Relaxed structures from a DFT study of Cr on Ga's site at the As core of the Lomer edge dislocation in GaAs (F-43m)

They can include metastable forms and reference structures, such as a clean host or a free molecule. Learned potentials proposed many of the starting structures, and made any amorphous part.

The defect in the dipole's cell (As280CrGa279, net moment 3.2 μB), relaxed in r2SCAN:
560
Lattice="19.9079 -20.1493 -2.0116 19.9108 20.1493 1.9971 0 0 16.0337" pbc="T T T"
Ga 19.962 -17.994 -0.007
As 22.056 -16.561 -0.008
As 18.108 -16.475 0.003
Ga 24.437 -12.284 -0.01
Ga 20.449 -12.242 -0.007
Ga 16.548 -12.141 -0.006
Ga 12.633 -11.978 -0.005
As 26.514 -10.886 -0.011
As 18.535 -10.753 -0.007
As 22.461 -10.808 -0.009
As 10.615 -10.673 -0.004
As 14.639 -10.676 -0.006
Ga 8.628 -6.674 -0.002
Ga 12.599 -6.673 -0.005
Ga 16.502 -6.564 -0.006
Ga 20.372 -6.476 -0.008
Ga 24.382 -6.468 -0.01
Ga 28.473 -6.379 -0.012
Ga 32.568 -6.373 -0.013
As 10.613 -5.364 -0.004
As 6.721 -5.225 -0.003
As 14.506 -5.225 -0.005
As 18.358 -5.038 -0.008
As 22.32 -5.028 -0.009
As 26.358 -4.976 -0.01
As 34.675 -4.966 -0.015
As 30.514 -4.855 -0.012
Ga 9.399 -1.242 -0.004
Ga 11.833 -1.242 -0.004
Ga 5.555 -0.824 -0.001
Ga 15.679 -0.823 -0.007
Ga 1.548 -0.739 -0.001
Ga 19.693 -0.743 -0.008
Ga 23.73 -0.7 -0.009
Ga 37.327 -0.656 -0.016
Ga 27.826 -0.632 -0.011
Cr 33.374 -0.588 -0.008
As 19.548 -19.4 1.993
Ga 18.308 -15.078 2.008
Ga 22.264 -15.139 1.997
As 20.341 -13.661 2.001
As 24.352 -13.738 1.995
As 16.477 -13.517 1.999
Ga 18.534 -9.36 1.998
Ga 22.46 -9.365 1.996
Ga 26.502 -9.396 1.994
Ga 10.615 -9.331 2
Ga 14.629 -9.331 1.998
As 8.604 -8.017 2.002
As 12.623 -8.016 1.999
As 16.58 -7.932 1.998
As 20.473 -7.9 1.996
As 24.467 -7.928 1.995
As 28.509 -7.879 1.993
Ga 10.613 -4.032 2
Ga 6.838 -3.864 2.002
Ga 14.388 -3.864 1.999
Ga 18.163 -3.625 1.996
Ga 22.132 -3.596 1.995
Ga 26.223 -3.52 1.994
Ga 34.768 -3.486 1.98
Ga 30.534 -3.373 2.01
As 8.787 -2.516 2
As 12.439 -2.517 2.001
As 5.113 -2.216 2.002
As 16.112 -2.215 1.997
As 20.05 -2.148 1.996
As 24.059 -2.119 1.996
As 36.968 -2.101 1.977
As 28.222 -2.033 1.997
As 32.733 -2.007 1.959
Ga 8.188 1.907 2.001
Ga 13.048 1.908 1.999
Ga 4.061 2.099 2.004
Ga 17.18 2.097 1.997
Ga 21.194 2.145 1.996
Ga 25.134 2.201 1.994
Ga 35.984 2.241 1.979
Ga 28.803 2.671 1.987
Ga 32.277 2.658 1.987
As 10.618 3.104 2
As 6.247 3.466 2.001
As 14.992 3.464 1.999
As 19.098 3.583 1.997
As 23.072 3.635 1.996
As 26.778 3.926 1.993
As 34.292 3.927 1.991
As 30.542 4.263 1.988
Ga 8.603 7.717 2.001
Ga 12.633 7.717 1.999
Ga 16.707 7.865 1.998
Ga 20.698 7.9 1.997
Ga 24.594 8.006 1.995
Ga 28.513 8.167 1.993
As 10.617 9.241 2
As 14.628 9.265 1.999
As 18.684 9.337 1.998
As 22.607 9.395 1.996
As 26.504 9.468 1.995
Ga 24.636 13.585 1.996
Ga 16.747 13.692 1.998
Ga 20.761 13.677 1.997
As 18.811 15.127 1.997
As 22.778 15.111 1.997
Ga 19.945 -18.003 3.998
As 22.041 -16.566 3.998
As 18.069 -16.509 3.999
Ga 24.435 -12.285 3.999
Ga 20.448 -12.244 4.005
Ga 16.546 -12.141 4.002
Ga 12.632 -11.979 4.004
As 26.512 -10.887 3.998
As 18.533 -10.754 4.002
As 22.459 -10.809 4.001
As 10.615 -10.674 4.004
As 14.637 -10.677 4.003
Ga 8.628 -6.675 4.006
Ga 12.598 -6.673 4.003
Ga 16.501 -6.564 4.002
Ga 20.371 -6.476 4
Ga 24.381 -6.468 3.999
Ga 28.464 -6.389 4.002
Ga 32.571 -6.379 3.996
As 10.612 -5.364 4.005
As 6.721 -5.226 4.006
As 14.505 -5.225 4.003
As 18.357 -5.037 4.001
As 22.32 -5.028 4
As 26.357 -4.978 3.998
As 34.676 -4.962 3.986
As 30.508 -4.874 4.003
Ga 9.397 -1.241 4.004
Ga 11.831 -1.241 4.004
Ga 5.548 -0.824 4.006
Ga 15.679 -0.823 4.002
Ga 1.531 -0.74 4.005
Ga 19.694 -0.743 4.001
Ga 23.731 -0.7 3.999
Ga 37.305 -0.691 3.986
Ga 27.823 -0.625 3.995
Ga 33.206 -0.648 3.974
As 7.747 0.525 4.005
As 13.482 0.526 4.003
As 3.673 0.694 4.006
As 17.555 0.693 4.001
As 21.588 0.745 4
As 25.625 0.816 4
As 35.419 0.83 3.971
As 29.286 1.342 3.999
As 31.773 1.341 4.002
Ga 10.618 4.631 4.004
Ga 6.407 4.909 4.006
Ga 14.83 4.908 4.003
Ga 18.883 5.007 4.001
Ga 22.851 5.052 4
Ga 26.682 5.3 3.996
Ga 34.374 5.302 3.994
Ga 30.534 5.567 3.992
As 8.584 6.211 4.005
As 12.652 6.211 4.003
As 16.794 6.41 4.002
As 20.813 6.476 4.001
As 24.667 6.628 3.999
As 28.523 6.829 3.995
As 32.538 6.837 3.996
Ga 10.615 10.746 4.004
Ga 14.636 10.757 4.003
Ga 18.679 10.785 4.002
Ga 22.604 10.79 4
Ga 26.511 10.815 3.999
As 16.67 12.224 4
As 24.559 12.215 4
As 12.625 12.273 4.002
As 20.664 12.251 4.001
Ga 22.97 16.525 4.001
Ga 18.987 16.566 3.997
As 21.083 18.004 3.999
As 19.547 -19.402 6.005
Ga 18.291 -15.098 6.005
Ga 22.257 -15.143 6.003
As 20.329 -13.672 6.004
As 24.346 -13.741 6.002
As 16.476 -13.517 6.007
Ga 18.533 -9.36 6.006
Ga 22.46 -9.363 6.003
Ga 26.5 -9.399 6.004
Ga 10.614 -9.332 6.009
Ga 14.628 -9.331 6.007
As 8.604 -8.018 6.01
As 12.622 -8.016 6.007
As 16.579 -7.933 6.006
As 20.473 -7.9 6.004
As 24.468 -7.928 6.003
As 28.507 -7.885 6.004
Ga 10.614 -4.031 6.009
Ga 6.839 -3.864 6.01
Ga 14.389 -3.863 6.007
Ga 18.163 -3.625 6.005
Ga 22.134 -3.596 6.004
Ga 26.225 -3.521 6.002
Ga 34.819 -3.517 5.998
Ga 30.525 -3.372 6
As 8.788 -2.515 6.008
As 12.439 -2.516 6.009
As 5.114 -2.216 6.011
As 16.113 -2.214 6.006
As 20.051 -2.148 6.005
As 24.061 -2.118 6.004
As 36.982 -2.112 5.994
As 28.225 -2.025 6.002
As 32.818 -2.024 6.003
Ga 8.182 1.907 6.009
Ga 13.047 1.908 6.007
Ga 4.051 2.097 6.011
Ga 17.179 2.097 6.005
Ga 21.192 2.145 6.004
Ga 25.13 2.204 6.004
Ga 35.918 2.199 5.986
Ga 28.794 2.679 6.002
Ga 32.261 2.68 6.004
As 10.616 3.103 6.008
As 6.24 3.464 6.009
As 14.992 3.464 6.007
As 19.097 3.583 6.006
As 23.069 3.637 6.005
As 26.771 3.932 6.003
As 34.282 3.933 6
As 30.527 4.277 6.002
Ga 8.602 7.716 6.009
Ga 12.633 7.717 6.008
Ga 16.707 7.864 6.006
Ga 20.698 7.9 6.005
Ga 24.594 8.006 6.003
Ga 28.513 8.165 6
As 10.616 9.24 6.008
As 14.628 9.264 6.006
As 18.684 9.337 6.006
As 22.608 9.395 6.004
As 26.505 9.467 6.002
Ga 24.636 13.584 6.004
Ga 16.75 13.693 5.999
Ga 20.762 13.677 6.004
As 18.813 15.129 6.002
As 22.779 15.111 6.005
Ga 19.945 -18.003 8.011
As 22.042 -16.566 8.007
As 18.07 -16.509 8.01
Ga 24.433 -12.287 8.005
Ga 20.447 -12.244 8.003
Ga 16.546 -12.141 8.012
Ga 12.631 -11.98 8.014
As 26.51 -10.891 8.005
As 18.533 -10.754 8.009
As 22.459 -10.809 8.004
As 10.615 -10.674 8.014
As 14.637 -10.677 8.011
Ga 8.629 -6.675 8.015
Ga 12.599 -6.673 8.012
Ga 16.501 -6.563 8.01
Ga 20.372 -6.476 8.008
Ga 24.382 -6.468 8.007
Ga 28.468 -6.385 8.005
Ga 32.578 -6.382 8.004
As 10.613 -5.364 8.012
As 6.722 -5.226 8.014
As 14.505 -5.224 8.011
As 18.358 -5.037 8.009
As 22.321 -5.028 8.008
As 26.359 -4.976 8.007
As 34.687 -4.976 8.002
As 30.521 -4.862 8.005
Ga 9.397 -1.241 8.012
Ga 11.832 -1.241 8.012
Ga 5.547 -0.824 8.015
Ga 15.679 -0.823 8.01
Ga 1.532 -0.742 8.016
Ga 19.694 -0.743 8.009
Ga 23.731 -0.7 8.008
Ga 37.313 -0.698 8.002
Ga 27.823 -0.625 8.007
Ga 33.23 -0.623 8.004
As 7.746 0.525 8.014
As 13.482 0.526 8.011
As 3.672 0.693 8.015
As 17.556 0.694 8.009
As 21.588 0.745 8.009
As 25.625 0.817 8.009
As 35.424 0.823 8.003
As 29.283 1.343 8.009
As 31.77 1.344 8.008
Ga 10.617 4.631 8.012
Ga 6.403 4.907 8.013
Ga 14.829 4.907 8.011
Ga 18.883 5.007 8.01
Ga 22.849 5.053 8.009
Ga 26.68 5.303 8.008
Ga 34.374 5.304 8.006
Ga 30.528 5.575 8.008
As 8.582 6.21 8.012
As 12.651 6.21 8.011
As 16.793 6.41 8.011
As 20.811 6.477 8.01
As 24.665 6.63 8.009
As 28.517 6.835 8.008
As 32.536 6.837 8.006
Ga 10.616 10.744 8.012
Ga 14.639 10.755 8.011
Ga 18.679 10.786 8.008
Ga 22.605 10.789 8.009
Ga 26.513 10.811 8.009
As 16.67 12.226 8.006
As 24.561 12.213 8.008
As 12.628 12.27 8.011
As 20.664 12.252 8.009
Ga 22.973 16.525 8.009
Ga 19 16.558 8.008
As 21.086 18.003 8.008
As 19.548 -19.4 10.016
Ga 18.309 -15.078 10.002
Ga 22.264 -15.141 10.01
As 20.342 -13.661 10.006
As 24.351 -13.739 10.01
As 16.477 -13.518 10.015
Ga 18.534 -9.36 10.013
Ga 22.459 -9.365 10.01
Ga 26.5 -9.4 10.008
Ga 10.615 -9.331 10.018
Ga 14.629 -9.331 10.016
As 8.604 -8.017 10.018
As 12.623 -8.015 10.016
As 16.58 -7.932 10.014
As 20.473 -7.9 10.012
As 24.467 -7.929 10.01
As 28.507 -7.885 10.007
Ga 10.615 -4.032 10.017
Ga 6.84 -3.864 10.018
Ga 14.389 -3.863 10.015
Ga 18.164 -3.625 10.013
Ga 22.134 -3.597 10.012
Ga 26.225 -3.522 10.012
Ga 34.82 -3.519 10.008
Ga 30.526 -3.372 10.01
As 8.788 -2.516 10.016
As 12.44 -2.516 10.017
As 5.115 -2.216 10.019
As 16.113 -2.214 10.014
As 20.051 -2.148 10.013
As 24.061 -2.118 10.012
As 36.982 -2.113 10.01
As 28.226 -2.026 10.012
As 32.82 -2.025 10.005
Ga 8.183 1.906 10.018
Ga 13.048 1.908 10.015
Ga 4.052 2.096 10.02
Ga 17.179 2.097 10.014
Ga 21.193 2.145 10.013
Ga 25.131 2.203 10.014
Ga 35.919 2.199 10.019
Ga 28.795 2.678 10.016
Ga 32.262 2.678 10.014
As 10.616 3.103 10.017
As 6.24 3.464 10.018
As 14.992 3.463 10.016
As 19.098 3.583 10.014
As 23.069 3.637 10.014
As 26.772 3.931 10.013
As 34.283 3.933 10.011
As 30.528 4.276 10.014
Ga 8.601 7.715 10.016
Ga 12.633 7.716 10.016
Ga 16.708 7.864 10.015
Ga 20.698 7.901 10.014
Ga 24.594 8.006 10.014
Ga 28.514 8.164 10.016
As 10.617 9.238 10.016
As 14.629 9.263 10.015
As 18.684 9.339 10.014
As 22.607 9.396 10.014
As 26.505 9.466 10.015
Ga 24.637 13.584 10.012
Ga 16.758 13.682 10.014
Ga 20.764 13.675 10.014
As 18.816 15.126 10.014
As 22.78 15.111 10.013
Ga 19.964 -17.996 12.016
As 22.056 -16.561 12.015
As 18.112 -16.475 12.006
Ga 24.437 -12.284 12.014
Ga 20.449 -12.243 12.014
Ga 16.548 -12.141 12.02
Ga 12.633 -11.978 12.022
As 26.513 -10.887 12.014
As 18.535 -10.753 12.018
As 22.46 -10.808 12.014
As 10.615 -10.673 12.022
As 14.639 -10.677 12.019
Ga 8.628 -6.675 12.023
Ga 12.6 -6.673 12.02
Ga 16.502 -6.564 12.019
Ga 20.372 -6.476 12.016
Ga 24.381 -6.469 12.014
Ga 28.465 -6.39 12.008
Ga 32.572 -6.38 12.01
As 10.613 -5.364 12.021
As 6.721 -5.225 12.022
As 14.506 -5.225 12.019
As 18.358 -5.037 12.017
As 22.32 -5.028 12.016
As 26.357 -4.978 12.014
As 34.679 -4.968 12.016
As 30.509 -4.875 12.006
Ga 9.398 -1.242 12.021
Ga 11.832 -1.241 12.021
Ga 5.548 -0.824 12.024
Ga 15.679 -0.823 12.018
Ga 1.532 -0.74 12.027
Ga 19.694 -0.743 12.018
Ga 23.731 -0.7 12.017
Ga 33.212 -0.653 12.036
Ga 37.306 -0.692 12.019
Ga 27.824 -0.626 12.02
As 7.747 0.525 12.022
As 13.482 0.525 12.02
As 3.674 0.694 12.025
As 17.556 0.694 12.018
As 21.588 0.745 12.017
As 25.626 0.815 12.017
As 35.421 0.83 12.034
As 29.288 1.34 12.019
As 31.775 1.336 12.015
Ga 10.618 4.631 12.02
Ga 6.407 4.908 12.021
Ga 14.83 4.907 12.02
Ga 18.883 5.007 12.019
Ga 22.851 5.052 12.018
Ga 26.683 5.299 12.021
Ga 34.374 5.301 12.018
Ga 30.536 5.564 12.025
As 8.584 6.21 12.021
As 12.652 6.21 12.02
As 16.794 6.41 12.019
As 20.813 6.476 12.018
As 24.668 6.628 12.019
As 28.524 6.827 12.021
As 32.538 6.836 12.016
Ga 10.616 10.743 12.02
Ga 14.639 10.754 12.019
Ga 18.68 10.785 12.02
Ga 22.604 10.79 12.018
Ga 26.511 10.815 12.017
As 16.671 12.224 12.021
As 24.559 12.215 12.017
As 12.628 12.269 12.019
As 20.664 12.252 12.019
Ga 22.974 16.524 12.018
Ga 19 16.558 12.02
As 21.086 18.003 12.018
As 19.576 -19.392 14.022
Ga 18.311 -15.077 14.021
Ga 22.267 -15.138 14.02
As 20.344 -13.659 14.021
As 24.354 -13.737 14.019
As 16.478 -13.517 14.023
Ga 18.535 -9.36 14.022
Ga 22.46 -9.365 14.02
Ga 26.503 -9.396 14.019
Ga 10.615 -9.331 14.026
Ga 14.63 -9.331 14.024
As 8.604 -8.017 14.027
As 12.624 -8.015 14.024
As 16.581 -7.933 14.023
As 20.474 -7.9 14.021
As 24.467 -7.928 14.019
As 28.509 -7.88 14.018
Ga 10.614 -4.031 14.025
Ga 6.839 -3.864 14.027
Ga 14.389 -3.864 14.024
Ga 18.163 -3.625 14.022
Ga 22.133 -3.597 14.021
Ga 26.225 -3.52 14.019
Ga 34.772 -3.493 14.019
Ga 30.545 -3.374 13.998
As 8.788 -2.515 14.025
As 12.44 -2.517 14.026
As 5.114 -2.216 14.028
As 16.113 -2.214 14.023
As 20.05 -2.148 14.022
As 24.06 -2.119 14.021
As 36.969 -2.103 14.026
As 28.226 -2.034 14.017
As 32.747 -2.014 14.05
Ga 8.188 1.907 14.026
Ga 13.049 1.908 14.024
Ga 4.062 2.099 14.027
Ga 17.18 2.097 14.022
Ga 21.195 2.145 14.022
Ga 25.135 2.201 14.023
Ga 35.988 2.242 14.025
Ga 32.282 2.648 14.034
Ga 28.806 2.669 14.032
As 10.618 3.104 14.025
As 6.247 3.465 14.026
As 14.993 3.464 14.024
As 19.099 3.583 14.023
As 23.072 3.636 14.022
As 26.781 3.924 14.023
As 34.293 3.925 14.02
As 30.549 4.258 14.03
Ga 8.602 7.716 14.025
Ga 12.633 7.717 14.024
Ga 16.707 7.864 14.024
Ga 20.698 7.9 14.023
Ga 24.594 8.006 14.022
Ga 28.512 8.167 14.021
As 10.617 9.24 14.025
As 14.629 9.264 14.024
As 18.684 9.337 14.024
As 22.607 9.395 14.022
As 26.504 9.468 14.021
Ga 24.636 13.585 14.021
Ga 16.753 13.689 14.027
Ga 20.762 13.677 14.024
As 18.813 15.128 14.026
As 22.779 15.111 14.022
As 7.751 0.525 16.03
As 13.482 0.525 16.028
As 3.684 0.696 16.032
As 17.555 0.694 16.026
As 21.587 0.744 16.026
As 25.626 0.811 16.025
As 35.484 0.909 16.017
As 29.301 1.321 16.028
As 31.798 1.279 16.034
Ga 10.619 4.631 16.029
Ga 6.409 4.909 16.03
Ga 14.83 4.908 16.028
Ga 18.883 5.007 16.027
Ga 22.851 5.052 16.026
Ga 26.683 5.3 16.024
Ga 34.375 5.301 16.021
Ga 30.535 5.571 16.024
As 8.585 6.212 16.03
As 12.652 6.211 16.029
As 16.794 6.41 16.028
As 20.813 6.476 16.027
As 24.668 6.628 16.025
As 28.522 6.831 16.024
As 32.54 6.838 16.022
Ga 10.616 10.746 16.028
Ga 14.636 10.757 16.028
Ga 18.679 10.785 16.028
Ga 22.604 10.79 16.026
Ga 26.511 10.815 16.025
As 16.67 12.224 16.029
As 24.559 12.215 16.025
As 12.625 12.273 16.029
As 20.664 12.251 16.027
Ga 22.971 16.525 16.026
Ga 18.988 16.565 16.03
As 21.084 18.004 16.028
